silicon (Si), B–vacancy pair, charge 0, spin 1/2, about Cs symmetry, nucleus: Si with 4 Si at 2.34 to 2.38 Å, 5.94 Å from the atom with the most spin, mean of 2 alike by PBEsol on HSE06 geometries (remark: the isotropic part lacks core polarization) → A_iso(²⁹Si) -17.8 MHz, b(²⁹Si) (A∥ = a + 2b) -3.52 MHz
beta-Si3N4 (space group P63/m), Y on Si's site, charge 0, spin 1/2, about Cs symmetry, nucleus: Si with 4 N at 1.65 to 1.78 Å, 3.72 Å from the atom with the most spin, mean of 2 alike by PBEsol on HSE06 geometries (remark: the isotropic part lacks core polarization) → A_iso(²⁹Si) 3.34 MHz, b(²⁹Si) (A∥ = a + 2b) -0.15 MHz